Calculated properties

amorphous InGaZnO₄ with a low mass density of 4.75 g cm⁻³, O atom (of a hydroxyl; neighbours Ga at 1.93 Å (which has 4 O), Zn at 2.18 Å (4 O); H at 0.975 Å; 0.98 Å from the defect) at interstitial H (charge +1; as a hydroxyl; nearest metals Ga at 2.4 Å, Zn at 2.5 Å, Zn at 2.7 Å, Zn at 2.7 Å and Zn at 3.2 Å)
functional: LAK on r2SCAN geometries
remark: such values missed their lab check; a learned potential made the glass; the sign means little, as η is near 1
nuclear quadrupole coupling constant C_Q of ¹⁷O: -6.71 MHz
η (EFG): 0.80